the gas-phase dissociation Co(CO)(NO)(NCMe) → Co(NO)(NCMe) + CO, NCMe: acetonitrile by r2SCAN-D4//ωB97X-D3(BJ) (remark: not checked against measurements) → energy required to break the bond at T = 0 K 1.50 eV
the gas-phase reaction GeMe2(OMe)2 → GeMe2(OMe) + OMe by a collision-limit estimate on r2SCAN-D4//PBE0-D3(BJ) (remark: not checked against measurements) → upper limit of log10 k∞ (k∞ in s⁻¹) at 200 °C -20.8, upper limit of log10 k∞ (k∞ in s⁻¹) at 300 °C -13.8, upper limit of log10 k∞ (k∞ in s⁻¹) at 400 °C -8.8
bare amorphous InGaZnO4, C atom (bonded to O and Mo; one of 6 alike) of intact adsorbed Mo(CO)6, coverage 0.86 per nm² by HSE06 ΔSCF on r2SCAN+rVV10 geometries (remark: its lab check passed, but had no case like this; one small patch, and a learned potential made the glass) → C 1s core-level binding energy (CLBE, from the surface's pre-adsorption vacuum level, aligned to one measured peak) 293.66 eV
Mo self-diffusion along the coincidence interface of Mo(110) with Ti-terminated TiN(111), matched at 14:13 surface cells, rotated by 0.8°, TiN strained by 0.2% and -2.7% by RPBE (remark: the same calculation in r2SCAN missed its lab check; an idealized interface) → [-111] diffusion activation energy, migration plus any defect formation 3.49 eV, [1-12] diffusion activation energy, migration plus any defect formation 3.49 eV, activation energy in the easiest direction minus the bulk value -0.47 eV
zinc monoxide, Pt substitutional on Zn, charge +1, spin 1/2, about Cs symmetry, nucleus: Pt with 5 O at 2.03 to 2.21 Å, part of the defect and with the most spin by PBEsol on HSE06 geometries (remark: transition-metal guests' couplings missed their lab check; much of the isotropic part may be the PAW potential's error; the orbital term is left out, and may be large) → ¹⁹⁵Pt isotropic hyperfine constant 1615 MHz
bare ruthenium(0001), reaction HfCp(OMe)3 → C8H13HfO3* + H* (by C-H scission; HfCp(OMe)3 = (cyclopentadienyl)trimethoxohafnium) at a full inhibitor layer of butanethiol (bound by BuSH → C4H9S* + ½ H2; 5.7 per nm²), 1.57 nm² cell, gas at 10 Pa by transition-state theory on optB88-vdW//r2SCAN+rVV10 (remark: not checked against measurements; from a constrained structure, not a true saddle; the final products' energy is unknown; the inhibitors move aside, over an unknown barrier; with estimated vibrations) → base-10 logarithm of the per-site net rate in s⁻¹ at 150 °C, assuming no competing reactions -47.1, base-10 logarithm of the per-site net rate in s⁻¹ at 250 °C, assuming no competing reactions -39.3, base-10 logarithm of the per-site net rate in s⁻¹ at 350 °C, assuming no competing reactions -33.9
SnNb3S6 [P6_322], r2SCAN structure by LAK + Boltzmann transport with a constant relaxation time (remark: the same calculation in r2SCAN missed its lab check on Hall coefficients for a constant mean free path; so anisotropic that a polycrystal's value can lie far from the mean) → ordinary low-field Hall coefficient RH for B ∥ a at 295 K (negative for electrons) 4.65 ×10⁻¹⁰ m³/C, ordinary Hall resistivity per unit field ρH/B at 295 K for weak B along c (negative for electron-like conduction) 14.2 ×10⁻¹⁰ m³/C, direction-averaged ordinary low-field Hall coefficient RH at 295 K (negative for electrons) 7.85 ×10⁻¹⁰ m³/C
gas-phase electron–IrHF2 collision process yielding the IrHF⁺ fragment ion, a neutral F atom and 2 free electrons by r2SCAN-D4//ωB97X-D3(BJ) (remark: not checked against measurements) → thermodynamic threshold energy at 0 K 14.36 eV
FeF2(H2O)4(aq) + F⁻ = FeF3(H2O)2⁻ + 2 H2O by LC-ωPBE-D3(BJ)/SMD//B3LYP-D4 with no outer waters (remark: the same calculation in ωB97M-V/SMD missed its lab check; the method's mean absolute error on like measurements is 8.8 log units) → log10 of the stability constant at 25 °C 8.0
the reaction MoO(OH)* + H* → MoO* + H2O* on Mo(110) by rev-vdW-DF2 (remark: this method missed its lab check; the saddle is only one stage's, and another may be higher; DFT didn't follow the whole path) → E_act vs. separately adsorbed reactants 1.88 eV
HfMoSi [Pnma], r2SCAN structure, axes b < a < c by r2SCAN + Boltzmann transport with a constant mean free path (remark: this method missed its lab check; the bands' parts of the mean Hall coefficient nearly cancel, so unequal scattering could change even its sign) → Hall carrier density at 295 K from the absolute value of the average Hall coefficient 6.29 ×10²² cm⁻³, carrier Hall mobility normalised to a mean free path of 1 nm at 295 K 0.453 cm2/V·s
unsupported 6-cation-layer slab model of the brookite TiO2 (100) surface, indexed on a 9.2 × 5.4 × 5.1 Å cell, at -2% biaxial strain, bare by one-shot HSE06 on r2SCAN+rVV10 orbitals and geometries (remark: this method missed its lab check; the k-mesh can miss a band edge) → ionization energy from the bulk VBM averaged over both surfaces 8.62 eV
Ta_Ir in IrAl(110) (Al/Ir-terminated, site depth 0.3 Å) by RPBE on rescaled rev-vdW-DF2 geometries (remark: the same calculation in rev-vdW-DF2 missed its lab check on pure metals) → E_f(Ta_Ir) with respect to solid Ta and Ir 1.40 eV, energy change on moving the impurity to this site from an equivalent site 4.4 Å below the surface -1.42 eV
metathesis reaction WF6 + SiCl4 → WClF5 + SiCl3F in the gas phase by PW6B95-D3(BJ)//ωB97X-D3(BJ) (remark: not checked against measurements) → enthalpy change of the reaction at 298 K -16.4 kJ mol⁻¹
wurtzite AlN [P63mc], interstitial C, charge +2, atom: N with 1 C at 1.19 Å and 3 Al at 2.09 Å, 1.2 Å from the defect by r2SCAN meta-GGA → net Bader charge on N in the ground state -1.88 e, Δq_Bader(N) relative to the pristine bulk 0.52 e
a regular As-As bond near the interface of Al2O3 on As-terminated In0.5Ga0.5As(001), 1.2 Å into the In0.5Ga0.5As from interface 1, the upper As-terminated (001) face of In0.5Ga0.5As against Al2O3, total charge +1, reaction: among the atoms of As-H-As, a step that breaks As-As and As-H and forms As-As, O-H and Al-O by HSE06 + transition-state theory with a kT/h prefactor (remark: one path at one site in one model; a more direct path may be much lower; more than one step, with one saddle converged; the products have a lower arrangement; not checked against measurements) → log10 of the backward rate constant in s⁻¹, including ZPE correction, at 125 °C 10.5, log10 of the backward rate constant in s⁻¹, including ZPE correction, at 400 °C 11.7
ruthenium monosilicide [Pm-3m], F hopping between interstitial positions by RPBE + harmonic transition-state theory on rescaled r2SCAN geometries and vibrations (remark: not checked against measurements; most of the impurity would be trapped at vacancies, so a measured diffusivity would be lower) → log₁₀ D (D in m²/s) at 100 °C -14.7, log₁₀ D (D in m²/s) at 400 °C -11.1, log₁₀ D (D in m²/s) at 800 °C -9.5, activation energy for diffusion from the Arrhenius slope at 400 °C 0.60 eV, log10 of the diffusion pre-exponential factor D0 (m²/s) at 400 °C -6.7
interstitial O near the interface of Si4O5N2 on Si(001), 0.5 Å into the Si from interface 2, bonded to 2 Si at charge 0 by HSE06 hybrid DFT (remark: one site in one model) → net magnetic moment (spin only) in charge state 0 0.00 μ_B, d_min of the O atom (bond to Si, q = 0) 1.591 angstrom, intrinsic atomic orbital (IAO) partial charge of O in charge state 0 -0.90 e
an O vacancy holding one H in amorphous In-Zn oxide (In:Zn = 1:2), charge -1, with H bonded to Zn at 1.70 Å, In at 1.97 Å, In at 2.37 Å, and 2.35 Å from the nearest O by r2SCAN meta-GGA (remark: a learned potential made the glass; this method's wavenumbers just missed their lab check) → highest hydrogen mode frequency, harmonic 1356 cm-1, H Bader charge -0.46 e
polar orthorhombic (space group No. 29, Pca2_1) ZrO2 containing Ta on 12.5% of cation sites and compensating cation-site vacancies on 3.12% of cation sites, stress-free, one quasi-random Zr27Ta4O64 cell, uniform polarization reversal with the polar and spacer layers swapping roles by DFT-LDA (remark: not checked against measurements) → switching barrier Eb 39.7 meV per formula unit, E_reversed − E_initial (dopants fixed in place) 4.9 meV per formula unit, switched charge density along c divided by two (Ps) 56.6 μC cm⁻²
clean Cu(111) vs. amorphous SiO2 with 4.1 OH/nm², initial uptake of Hf(NO3)4 with no inhibitor, precursor at 10 Pa by transition-state theory on r2SCAN+rVV10 (no better than guessing on published processes) (remark: this method missed its lab check on sticking probabilities; first steps on ideal surfaces, not a film's selectivity; one patch of a glass that a learned potential made; the slab has a lower form; this approach missed its lab check on selectivity; uptake on Cu(111) may be too high) → orders of magnitude by which uptake on Cu(111) is faster than on SiO2 at 250 °C 2.6, orders of magnitude by which uptake on Cu(111) is faster than on SiO2 at 350 °C 3.2
C10H17N2O8 monocation in an aqueous medium, singlet, protonated at amine N ×2 and carboxyl O ×3; ligand, in any protonation state: ethylenediaminetetraacetate by ωB97M-V/SMD//B3LYP-D4 with no outer waters → HOMO level -10.214 eV, E_LUMO (possibly a diffuse state) 0.750 eV, ΔE_solv (continuum model) -438.7 kJ mol⁻¹, μ (center-of-mass origin) 21.06 D
interstitial O in amorphous In-Ga oxide (In:Ga = 2:1), at a site where it rests at charge 0 as a peroxide ion, with O bonded to Ga at 1.90 Å, In at 2.28 Å, and O bonded to Ga at 1.89 Å, In at 2.48 Å by HISS (remark: a learned potential made the glass; not checked against measurements, and a related check on crystals missed; a single hole may be bound too weakly; one site in one model; a lower form of another sort isn't counted) → E_CBM - E(0/−) 0.40 eV, E_CBM - E(−/2−) 1.67 eV, E(0/−) - E_VBM 2.92 eV, E(−/2−) - E_VBM 1.65 eV
3C-SiC (space group F-43m) doped with 1.5×10²¹ cm⁻³ As occupying 3.12% of the Si sites, periodic array of neutral dopants, at the undoped r2SCAN lattice, no spin-orbit coupling by HSE06 on r2SCAN geometries (remark: this method missed its lab check) → calculated dopant-induced band-gap change ΔEg between host-derived band edges -0.041 eV